Computed values

PET-OMat-S (machine-learned potential) run on Y8InSe4 (I4/m) finished: average volume per atom = 27.6 Å^3/atom